Calculated properties

DD-r2SCANH with spin-orbit coupling run on cubic Cs2NiCl6 (#225) finished: lowest direct band-to-band transition energy minus band gap in DD-r2SCANH = 0.04 eV
HSE06 hybrid DFT run on Na3Lu4AgO8 (R-3m) finished: atomic volume = 13 A^3/atom
r2SCAN meta-GGA run on cubic Nd4Zn3Al (#229) finished: modulus of rigidity = 30 GPa, Young's modulus = 75 GPa
r2SCAN meta-GGA run on monoclinic SrB4O7 (#8) finished: theoretical direct gap E_g^dir = 6.63 eV
r2SCAN meta-GGA run on orthorhombic Mn6PdAu2 (#71) finished: D_calc = 9.97 g cm⁻³, formation energy ΔE_cp relative to the most competing phases = 8 meV/atom, atomisation energy per atom = 3.71 eV per atom, total DOS at the Fermi energy = 0.49 per eV per atom
r2SCAN meta-GGA run on tetragonal Li2ZnTiO4 (#129) finished: E_f = -2.5 eV per atom
r2SCAN meta-GGA run on monoclinic NaFeSiF7 (#12) finished: D_calc = 2.98 g cm⁻³, atomisation energy per atom = 4.64 eV per atom
GGA-PBE run on tetragonal Tl8TeSe3 (#81) finished: E_f = -0.3 eV per atom
r2SCAN meta-GGA run on orthorhombic LuScB8 (#65) finished: D_calc = 5.32 g cm⁻³, formation energy ΔE_cp relative to the most competing phases = 15 meV/atom, atomisation energy per atom = 6.35 eV per atom, total DOS at the Fermi energy = 0.11 per eV per atom
GGA-PBE run on tetragonal CsPdSb (#129) finished: D_calc = 4.54 g cm⁻³, formation energy ΔE_cp relative to the most competing phases = 38 meV/atom, atomisation energy per atom = 2.80 eV per atom, total DOS at the Fermi energy = 1.00 per eV per atom
r2SCAN+rVV10 run on orthorhombic Pb2HgCl6 (#26) finished: atomic volume = 24 A^3/atom
r2SCAN+rVV10 run on monoclinic K2NbCl4F2 (#12) finished: theoretical E_gap = 1.3 eV
r2SCAN meta-GGA run on cubic PrPd3Te4 (#223) finished: D_calc = 7.49 g cm⁻³, formation energy ΔE_cp relative to the most competing phases = 108 meV/atom, total DOS at the Fermi energy = 0.34 per eV per atom
PBE0 run on cubic RaHfF6 (#225) finished: theoretical direct gap E_g^dir = 9.63 eV, D_calc = 4.18 g cm⁻³, formation energy ΔE_cp relative to the most competing phases = -23 meV/atom
HSE06 hybrid DFT run on monoclinic BaSm3Fe4O11 (#6) finished: D_calc = 6.95 g cm⁻³, formation energy ΔE_cp relative to the most competing phases = 85 meV/atom
r2SCAN meta-GGA run on tetragonal SrZn2Sn2 (#129) finished: atomic volume = 24 A^3/atom
HSE06 hybrid DFT run on cristobalite-type BPO4 finished: theoretical direct gap E_g^dir = 9.91 eV
HSE06 hybrid DFT run on tetragonal Sr2GaNbO6 (#87) finished: E_f = -2.8 eV per atom
r2SCAN meta-GGA run on orthorhombic CaMnFeGe2 (#67) finished: highest magnetic moment on any atom = 3.73 Bohr magnetons, saturation magnetic polarisation J_s = 0.00 T, absolute spin polarisation at the Fermi level = 0.0 %, E(lowest non-FM order) − E(FM) = -90.8 meV per magnetic atom
r2SCAN meta-GGA run on Zr2Cu3Al (P63/mmc) finished: E_f = -0.3 eV per atom
r2SCAN meta-GGA run on cubic ScNi4Au (#216) finished: modulus of rigidity = 85 GPa, Young's modulus = 221 GPa
r2SCAN+rVV10 run on trigonal CsKH2 (#164) finished: D_calc = 2.75 g cm⁻³, atomisation energy per atom = 1.85 eV per atom
r2SCAN meta-GGA run on monoclinic SrPbUO6 (#4), non-spin-polarized finished: atomic volume = 16 A^3/atom
r2SCAN+U run on tetragonal Ac2Al2VO7Br (#100) finished: E_f = -3.2 eV per atom
r2SCAN meta-GGA run on monoclinic PtRhF8 (#5) (remark: the magnetic order is undecided) finished: magnetic moment per atom = 0.0 μB/atom
r2SCAN+rVV10 run on trigonal La3NI3 (#162) finished: D_calc = 5.87 g cm⁻³, atomisation energy per atom = 4.59 eV per atom, total DOS at the Fermi energy = 0.326 per eV per atom
r2SCAN+rVV10 fit to orders, mean field run on thiospinel MgCr2S4, transition: Curie finished: mean-field Curie temperature from energy mapping = 187 K
r2SCAN+D4 run on BiRhTe (P213) finished: magnetic moment per atom = 0.0 μB/atom
r2SCAN meta-GGA run on orthorhombic CrBeSi (#43), non-spin-polarized finished: E_f = 0.0 eV per atom
r2SCAN meta-GGA run on rhombohedral CaMgZr2N4 (#166) finished: E_f = -1.7 eV per atom
GGA-PBE run on tetragonal TlHg2F3 (#129) finished: D_calc = 8.41 g cm⁻³, formation energy ΔE_cp relative to the most competing phases = 16 meV/atom, atomisation energy per atom = 2.34 eV per atom
r2SCAN+rVV10 run on Tl2Bi2S (P-3m1) finished: magnetic moment per atom = 0.0 μB/atom